Calculated properties

Crystal	Symmetry	System	Method	Remark	Isotropic HFCC of ⁷Li [MHz]	Anisotropic ⁷Li hyperfine constant b (A∥ = a + 2b) [MHz]	Quadrupole coupling constant χ(⁷Li) [MHz]	∫(ρ↑ − ρ↓) dV over the atom's Voronoi cell [electrons]
diamond cubic silicon	-	complex of an interstitial Li atom and a substitutional Pt atom, charge 0, spin 1/2, about C1 symmetry, nucleus: Li with 9 Si at 2.44 to 2.76 Å and 1 Pt at 2.50 Å, part of the defect, 2.5 Å from the atom with the most spin	DD-PBE0 on HSE06 geometries	the ground state is unsure	-0.17	-0.52	0.17	0.015
wurtzite AlN	P63mc	Li on Al's site, charge 0, spin 1, about Cs symmetry, nucleus: Li with 4 N at 1.90 to 2.29 Å, part of the defect, 2.2 Å from the atom with the most spin	PBEsol on HSE06 geometries	-	-5.35	-0.80	0.34	0.057
α-quartz silica	-	complex of an interstitial Li atom and a Hf substitutional on Si, charge 0, spin 1/2, about C2 symmetry, nucleus: Li with 4 O at 1.82 to 1.98 Å and 1 Si at 2.57 Å, part of the defect, 2.9 Å from the atom with the most spin	r²SCAN on HSE06 geometries	this charge is never the stable one	10.2	0.64	-0.14	0.008
β-gallium oxide	-	complex of a Li substitutional on Ga and a Be substitutional on Ga, charge -2, spin 1/2, on the Ga site with 4 O at a mean 1.84 Å and the Ga site with 6 O at a mean 2.00 Å, about C1 symmetry, nucleus: Li with 6 O at 1.97 to 2.29 Å, part of the defect, 2.26 Å from the atom with the most spin	r²SCAN on HSE06 geometries	-	-1.61	1.77	-0.09	-0.004